Crystal, Symmetry, Case, measured, Method, Remark, Result
Zr₆CuSn, Pm3̄, -, -, LDA, -, volume 20.0 Å³/atom
rutile SnO₂, P4₂/mnm, -2% biaxial strain parallel to (110), "unstrained SnO2 (P42/mnm): thermal conductivity = 30.3 W/(m K) (ceramic, 311 K, 98% SnO2, bulk density 6.62 g/cm3); unstrained SnO2 (rutile, P42/mnm): thermal conductivity = 55 W/(m K) (in the basal plane); unstrained SnO2 (tetragonal, P42/mnm): thermal conductivity = 51.4 W/(m K) (single crystal, along c, 298 K, laser flash)", PBEsol, -, lowest optical phonon at the zone centre (negative if imaginary) 63.68 cm⁻¹; mean lattice thermal conductivity at 300 K 35.26 W/(m K); lattice thermal conductivity across the c axis at 300 K 29.87 W/(m K); lattice thermal conductivity along the c axis at 300 K 46.05 W/(m K); mean lattice thermal conductivity at 300 K with a single isotope of each element 37.00 W/(m K)
BaVBiO6, P312, -, -, HSE06, -, computed band gap 2.18 eV
NiTe2, Pnnm, -, -, r²SCAN, without LO-TO splitting, highest zone-center phonon frequency 191 cm-1
Ca₆TiS₈, Fm3̄m, -, -, HISS+SOC, -, computed band gap 3.00 eV
Au3GeS4, I-42m, -, -, HSE06, -, bulk modulus 76 GPa
NaAgF₆, R3̄, uniaxial strain ∥ [11̄00]: -1%, -, r²SCAN, -, static dielectric constant 4.1
Ti₂VGe₂Si₄, C222, -, -, rVV10, -, formation energy -0.30 eV/atom
LuNiCuZn, R3m, -, -, PET-OMat-S (machine-learned potential), -, volume 16.3 Å³/atom
HfNb₃Ta₄Ge₄, Amm2, -, -, HSE06, -, volume 17.4 Å³/atom
Ni3SnN, Pm-3m, +1.5% biaxial strain in the (111) plane, -, optB88-vdW, -, "density of states within about 0.2 eV of the Fermi level 0.838 states/eV per atom; energy relative to the unstrained cell 2.738 meV/atom; mean in-plane stress, positive in tension 2.342 GPa"
ScZrRuRh, F-43m, -, -, MACE-MPA-0 (machine-learned potential), -, shear modulus (Hill average) 65.15 GPa; Young's modulus (Hill average) 171.8 GPa; elastic constant C11 261.2 GPa; elastic constant C12 105.5 GPa; elastic constant C44 57.83 GPa; Poisson's ratio (Hill average) 0.318
ordered In₀.₅Ga₀.₅Sb, Pmm2, -, -, HSE06, -, formation energy 0.04 eV/atom
In3Ga5Sb8, P3m1, -, -, PBEsol, -, elastic constant C44 20.15 GPa; Poisson's ratio (Hill average) 0.280; Vickers hardness (empirical estimate) 3.667 GPa; longitudinal speed of sound in a polycrystal 3.760 km/s; transverse speed of sound in a polycrystal 2.079 km/s; elastic Debye temperature 220.0 K
Ca₂FeO₃, Immm, -, -, LDA, -, formation energy -2.86 eV/atom
In2BSb3, I-4m2, -, -, PBEsol, -, volume 28.4 Å³/atom
CuAlSTe, Cc, -, -, PBEsol, -, volume 22.0 Å³/atom
CsRbSe, F-43m, -, -, BEEF-vdW, doubtful, hole mass (harmonic mean over directions) 2.536 m_e
Pb₃CdTe₄, Pmmm, -2% biaxial strain parallel to (001), -, GFN1-xTB (tight binding), -, "energy relative to the unstrained cell 11.38 meV/atom; mean in-plane stress, positive in tension -3.133 GPa"
Si₅C, P3m1, -, -, optPBE-vdW, -, lowest optical phonon at the zone centre (negative if imaginary) 105.7 cm⁻¹
Rh2AgIn, P4/mmm, -, -, RPA@r2SCAN, -, formation energy -0.07 eV/atom
Ni4AgSb, C2/m, -, -, PBEsol, -, bulk modulus 180 GPa
Hg₃Zn₂Se₂Te₃, Imm2, -, -, SevenNet-0 (machine-learned potential), -, volume 31.1 Å³/atom
Co₂Ir₂Ni, Cm, -, -, PBEsol+SOC, -, "density of states within about 0.4 eV of the Fermi level 1.458 states/eV per atom; largest spin moment on one atom 1.290 μB; largest orbital moment on one atom, in size 0.085 μB"